{"compound": "dissociation step *CH3C(N)NC(CH)O → *CH3C(N)N + *CHCO on the (111) facet of Cu", "method": "harmonic transition-state theory on rev-vdW-DF2", "remark": "this method missed its lab check on barriers", "log10 of the forward rate constant in s⁻¹ at 200 °C": 3.5, "log10 of the forward rate constant in s⁻¹ at 300 °C": 5.3, "log10 of the forward rate constant in s⁻¹ at 400 °C": 6.6, "log10 of the reverse rate constant in s⁻¹ at 300 °C, per site at unit coverages": 9.8}
{"compound": "a-HfO2 (6.7 OH/nm²)", "system": "MoO2Cl2 adsorbed on a full inhibitor layer of trimethoxy(propyl)silane (bound by Si(nPr)(OMe)3 + H* → SiC5H13O2* + CH4O; 2.5 per nm²), less one molecule per cell,, simulation cell cross-section 1.19 nm²", "method": "optB88-vdW//r2SCAN+rVV10", "remark": "not checked against measurements; includes a rearrangement of the surface; one patch of a glass that a learned potential made", "energy change on adsorption of the intact molecule (negative if bound) [eV]": -1.56}